Calculated properties

| Formula | Space group | System | Functional | Remark | Result |
|---|---|---|---|---|---|
| HfSn$_{2}$Te$_{6}$ | P$\bar{3}$m1, trigonal | - | r2SCAN+D3(BJ) | - | computed band gap 0.0 eV |
| Cd2SnZn2Te5 | Imm2 | - | DFT (PBEsol) | - | lowest optical phonon at the zone centre (negative if imaginary) 18.94 cm⁻¹ |
| AgAuAl$_{2}$S$_{4}$ | I$\bar{4}$, tetragonal | - | DFT (PBEsol) | - | mean electron effective mass 0.18 m_e |
| HfAu$_{4}$Al | Cmmm, orthorhombic | - | r2SCAN meta-GGA | - | volume 17 Å³/atom |
| ε-titanium monoxide | - | - | DFT (PBEsol) | - | density of states within about 0.2 eV of the Fermi level 0.152 states/eV per atom; Drude plasma energy (mean over directions) 2.053 eV; Drude plasma energy (in the basal plane) 2.010 eV; Drude plasma energy (along c) 2.135 eV; resistivity times mean free path, ρλ (mean over directions) 47.05 10⁻¹⁶ Ω m²; resistivity times mean free path, ρλ (in the basal plane) 45.92 10⁻¹⁶ Ω m² |
| Ti$_{2}$CuAl$_{3}$ | R$\bar{3}$m, rhombohedral | (11$\bar{2}$0) in-plane biaxial strain of +2.25% | HSE06 hybrid DFT | - | density of states within about 0.2 eV of the Fermi level 0.246 states/eV per atom; spin polarisation near the Fermi level -61.69 %; largest spin moment on one atom 0.880 μB; energy relative to the unstrained cell 12.86 meV/atom; mean in-plane stress, positive in tension 5.774 GPa |
| Y6Zn3HgIn2 | I4mm | - | DFT (PBEsol) | - | formation energy -0.5 eV/atom |
| GaAl$_{5}$P$_{6}$ | P$\bar{4}$m2, tetragonal | - | r2SCAN-L | - | computed smallest direct gap 1.845 eV |
| Mg2ScZrAu2In2 | P-4m2 | - | PET-OMat-S (machine-learned potential) | without LO-TO splitting | highest zone-center phonon frequency 235 cm-1 |
| SrVNiAs$_{2}$ | I$\bar{4}$m2, tetragonal | - | N12 | - | density of states within about 0.2 eV of the Fermi level 0.574 states/eV per atom; spin polarisation near the Fermi level 51.68 %; largest spin moment on one atom 0.850 μB |
| Rh$_{5}$Ge$_{3}$ | Cmmm, orthorhombic | - | r2SCAN meta-GGA | - | formation energy -0.4 eV/atom |
| ordered MnIn$_{0.5}$Ga$_{0.5}$ | P4/mmm, tetragonal | - | r2SCAN meta-GGA | doubtful | lowest optical phonon at the zone centre (negative if imaginary) 89.14 cm⁻¹ |
| Ga$_{5}$NSb$_{4}$ | Cm, monoclinic | - | mBEEF | doubtful: it includes the strain energy of another functional's geometry | formation energy -0.1 eV/atom |
| In$_{5}$Ga$_{2}$P$_{5}$As$_{2}$ | R3m, rhombohedral | (0001) in-plane biaxial strain of +1.5% | HSE06 hybrid DFT | - | lattice constant a 4.189 Å; lattice constant c 70.40 Å; density 4.741 g/cm³; mean distance to the nearest neighbour 2.501 Å; shortest distance from As to its first shell of neighbours 2.536 Å; longest distance from As to its first shell of neighbours 2.647 Å |
| ordered CdS$_{0.2}$Se$_{0.8}$ | I4/mmm, tetragonal | - | HSEsol | - | computed smallest direct gap 1.210 eV |
| Mg$_{3}$Hf$_{2}$ | R$\bar{3}$m, rhombohedral | - | HSE06 hybrid DFT | - | volume 23 Å³/atom |
| Be2Si2P3Sb | C2 | - | PET-OMat-S (machine-learned potential) | - | shear modulus (Hill average) 57.30 GPa; Young's modulus (Hill average) 138.4 GPa; Poisson's ratio (Hill average) 0.207; longitudinal speed of sound in a polycrystal 6.941 km/s; transverse speed of sound in a polycrystal 4.218 km/s; elastic Debye temperature 523.5 K |
| TiRuSi | Pnma, orthorhombic | - | r2SCAN meta-GGA | - | computed band gap 0.0 eV |
| W2Rh2CuAl3 | P4mm | - | r2SCAN meta-GGA | - | phonon-limited resistivity at 300 K 51 μΩ cm |
| TiNi$_{2}$ | Fd$\bar{3}$m, cubic | under uniaxial strain of +1.6% in the [001] direction | DFT (PBEsol) | without LO-TO splitting | highest zone-center phonon frequency 416 cm-1 |
| ZrMoS$_{4}$ | Pm, monoclinic | (001) in-plane biaxial strain of -1.5% | r2SCAN meta-GGA | - | density of states within about 0.2 eV of the Fermi level 0.549 states/eV per atom |
| MgZn$_{3}$Si$_{2}$S$_{8}$ | R$\bar{3}$m, rhombohedral | - | DFT (PBEsol) | - | longitudinal speed of sound in a polycrystal 6.279 km/s; transverse speed of sound in a polycrystal 3.243 km/s; elastic Debye temperature 414.2 K |
| ScLaPt2Al2 | P-3m1 | at 4 GPa | r2SCAN meta-GGA | - | volume 20 Å³/atom |
| AuPd | P3m1, trigonal | - | HSE06 hybrid DFT | - | density of states within about 0.2 eV of the Fermi level 0.586 states/eV per atom; mean Fermi velocity 4.940 10⁵ m/s |